Computed values

- 4H-silicon carbide, chlorine–titanium defect pair (Cl$_{\mathrm{C}}$–Ti$_{\mathrm{Si}}$), 4H polytype, charge 0, spin 1/2, on the quasi-cubic site of C and the quasi-cubic site of Si, about Cs symmetry, nucleus: C with 4 Si at 1.87 to 1.89 Å, 4.05 Å from the atom with the most spin, mean of 2 alike: HSE06 (remark: the ground state is unsure) smallest-magnitude principal value of the ¹³C hyperfine tensor 10.8 MHz, A(¹³C) principal value (second largest in magnitude) 11.0 MHz, largest-magnitude principal component of the carbon-13 HFC tensor 13.8 MHz, core spin-polarisation contribution to the ¹³C Fermi contact term -0.62 MHz